DFT results

At the DFT-r2SCAN level, an O atom (bonded to 4 Zn; 2.95 Å from the defect) at an O vacancy holding one H (charge -1; as H on metal; the missing O was bonded to 2 In and 2 Zn; nearest metals Zn at 1.9 Å, In at 1.9 Å, Zn at 2.1 Å, In at 2.4 Å and Zn at 2.7 Å) in amorphous In-Zn-O with In:Zn = 1:3 (remark: such values missed their lab check; a learned potential made the glass; it may ionize in a larger cell; metals trap two of the electrons, and in HSE06 such forms are almost never as stable as charge +1) shows a nuclear quadrupole coupling constant C_Q of ¹⁷O of 2.63 MHz and an EFG asymmetry parameter η of 0.64.
At the LAK on r2SCAN geometries level, an O atom (bonded to 2 Ga and 1 Zn; 2.84 Å from the defect) at an O vacancy (charge 0; the missing O was bonded to 3 Ga; nearest metals Ga at 1.5 Å, Ga at 1.7 Å, Ga at 2.5 Å, Ga at 3.3 Å and Ga at 3.5 Å) in amorphous indium gallium zinc oxide with an atomic ratio of In:Ga:Zn = 1:4:1 (remark: such values missed their lab check; a learned potential made the glass) shows a nuclear quadrupole coupling constant C_Q of ¹⁷O of 4.04 MHz.
At the DFT-r2SCAN level, an O atom (bonded to 2 In and 1 Ga at 1.82 to 2.24 Å) in amorphous In-Ga-O with In:Ga = 1:2 (undefected host, quenched structure no. 3) (remark: such values missed their lab check; a learned potential made the glass) shows a nuclear quadrupole coupling constant C_Q of ¹⁷O of 5.43 MHz and an EFG asymmetry parameter η of 0.43.
According to HSE06 on r2SCAN geometries, an O atom (bonded to 2 In and 2 Zn; 3.18 Å from the defect) at an O vacancy (charge +2; the missing O was bonded to 1 In and 3 Zn; nearest metals Zn at 2.4 Å, Zn at 2.5 Å, Zn at 2.7 Å, Zn at 3.1 Å and In at 3.1 Å) in amorphous In-Zn-O with In:Zn = 1:5 (remark: such values missed their lab check; a learned potential made the glass; includes a lasting rearrangement of the glass) has a nuclear quadrupole coupling constant C_Q of ¹⁷O of 2.27 MHz.
According to HSE06 on r2SCAN geometries, an O atom (bonded to 1 In and 2 Ga at 1.89 to 2.03 Å) in amorphous In-Ga-O with In:Ga = 2:1 (undefected host, quenched structure no. 7) (remark: such values missed their lab check; a learned potential made the glass; the sign means little, as η is near 1) has a nuclear quadrupole coupling constant C_Q of ¹⁷O of 4.52 MHz.
At the HSE06 on r2SCAN geometries level, an O atom (bonded to 2 In and 2 Zn; 3.82 Å from the defect) at interstitial H (charge +1; as a hydroxyl; nearest metals Zn at 2.4 Å, Zn at 2.5 Å, Zn at 2.5 Å, In at 2.8 Å and Zn at 2.9 Å) in amorphous In-Zn-O with In:Zn = 2:1 (remark: such values missed their lab check; a learned potential made the glass) shows a nuclear quadrupole coupling constant C_Q of ¹⁷O of 1.21 MHz.
According to DFT-r2SCAN, an O atom (bonded to 2 In and 2 Zn; 3.20 Å from the defect) at an O vacancy with one H 2.9 Å away (charge -1; as H on metal; the missing O was bonded to 4 Zn; the metals nearest to the vacant site are Zn at 1.5 Å, Zn at 1.6 Å, Zn at 1.8 Å, Zn at 2.3 Å and Zn at 3.2 Å) in amorphous In-Zn-O with In:Zn = 1:2 (remark: such values missed their lab check; a learned potential made the glass; it may ionize in a larger cell; metals trap two of the electrons, and in HSE06 such forms are almost never as stable as charge +1; the sign means little, as η is near 1) has a nuclear quadrupole coupling constant C_Q of ¹⁷O of -2.44 MHz and an EFG asymmetry parameter η of 0.95.
According to LAK on r2SCAN geometries, an O atom (bonded to 2 In and 2 Ga; 2.87 Å from the defect) at an O vacancy with one H 4.0 Å away (charge +1; as H on metal; the missing O was bonded to 1 In and 2 Zn; the metals nearest to the vacant site are Zn at 1.8 Å, In at 2.2 Å, Zn at 2.3 Å, In at 2.8 Å and Ga at 3.1 Å) in amorphous phase of InGaZnO4 (270 K/ps quench) (remark: such values missed their lab check; a learned potential made the glass; includes a lasting rearrangement of the glass) has a nuclear quadrupole coupling constant C_Q of ¹⁷O of 3.42 MHz.
At the HSE06 on r2SCAN geometries level, an O atom (bonded to 2 Ga and 1 Zn; 3.57 Å from the defect) at an O vacancy holding one H (charge -1; as H on metal; the missing O was bonded to 2 Ga and 1 Zn; nearest metals Ga at 1.4 Å, Zn at 1.8 Å, Ga at 2.2 Å, Ga at 3.1 Å and Ga at 3.2 Å) in amorphous Ga-Zn oxide (Ga:Zn = 2:1) (remark: such values missed their lab check; a learned potential made the glass; metals trap two of the electrons; the sign means little, as η is near 1) shows a nuclear quadrupole coupling constant C_Q of ¹⁷O of -4.32 MHz.
At the LAK on r2SCAN geometries level, an O atom (bonded to 1 Ga and 2 Zn; 3.93 Å from the defect) at an O vacancy (charge +2; the missing O was bonded to 2 Ga and 1 Zn; nearest metals Ga at 2.0 Å, Ga at 2.1 Å, Zn at 2.1 Å, Ga at 2.2 Å and Ga at 3.2 Å) in amorphous Ga-Zn-O with Ga:Zn = 1:1 (remark: such values missed their lab check; a learned potential made the glass; includes a lasting rearrangement of the glass) shows a nuclear quadrupole coupling constant C_Q of ¹⁷O of 5.17 MHz.
At the HSE06 on r2SCAN geometries level, an O atom (bonded to 2 Ga and 1 Zn; 3.08 Å from the defect) at an O vacancy holding two H (charge 0; as two H on metals; the missing O was bonded to 3 Ga; nearest metals Ga at 1.7 Å, Ga at 1.9 Å, Ga at 2.1 Å, Zn at 2.9 Å and Ga at 3.0 Å) in amorphous Ga-Zn-O with Ga:Zn = 5:1 (remark: such values missed their lab check; a learned potential made the glass) shows a nuclear quadrupole coupling constant C_Q of ¹⁷O of 5.87 MHz.
According to LAK on r2SCAN geometries, an O atom (bonded to 4 In; 2.98 Å from the defect) at an O vacancy (charge 0; the missing O was bonded to 3 In; nearest metals In at 1.6 Å, In at 1.8 Å, In at 2.3 Å, Ga at 3.6 Å and In at 3.8 Å) in amorphous In-Ga-O with In:Ga = 3:1 (remark: such values missed their lab check; a learned potential made the glass) has a nuclear quadrupole coupling constant C_Q of ¹⁷O of 0.82 MHz.
At the HSE06 on r2SCAN geometries level, an O atom (neighbours Ga at 1.88 Å (which has 4 O), In at 2.08 Å (5 O), Zn at 2.16 Å (4 O), In at 2.28 Å (6 O); 2.06 Å from the defect) at an O vacancy (charge +2; the missing O was bonded to 1 In, 1 Ga and 1 Zn; nearest metals Zn at 1.8 Å, Ga at 2.0 Å, In at 2.6 Å, In at 3.3 Å and In at 3.4 Å) in amorphous indium gallium zinc oxide with an atomic ratio of In:Ga:Zn = 3:1:2 (remark: such values missed their lab check; a learned potential made the glass; the structure isn't a minimum in HSE06) shows a nuclear quadrupole coupling constant C_Q of ¹⁷O of 3.58 MHz and an EFG asymmetry parameter η of 0.76.
According to LAK on r2SCAN geometries, an O atom (bonded to 3 Ga; 3.87 Å from the defect) at interstitial H (charge -1; as a hydroxyl; nearest metals Ga at 2.4 Å, Ga at 2.5 Å, Ga at 2.6 Å, Ga at 2.6 Å and Ga at 2.9 Å) in amorphous Ga2O3 (remark: such values missed their lab check; a learned potential made the glass; metals trap two of the electrons; includes a lasting rearrangement of the glass) has a nuclear quadrupole coupling constant C_Q of ¹⁷O of 4.97 MHz.
According to LAK on r2SCAN geometries, an O atom (bonded to 4 Zn; 3.47 Å from the defect) at interstitial H (charge -1; as H on metal; nearest metals Zn at 1.7 Å, Zn at 1.7 Å, Ga at 2.9 Å, Zn at 3.2 Å and Zn at 3.2 Å) in amorphous Ga-Zn-O with Ga:Zn = 1:5 (remark: such values missed their lab check; a learned potential made the glass; usually not the lowest form at this charge) has a nuclear quadrupole coupling constant C_Q of ¹⁷O of -1.62 MHz.
According to DFT-r2SCAN, an O atom (bonded to 1 Ga and 3 Zn at 1.87 to 2.05 Å) in amorphous Ga-Zn-O with Ga:Zn = 1:2 (undefected host, quenched structure no. 5) (remark: such values missed their lab check; a learned potential made the glass) has a nuclear quadrupole coupling constant C_Q of ¹⁷O of -3.12 MHz and an EFG asymmetry parameter η of 0.48.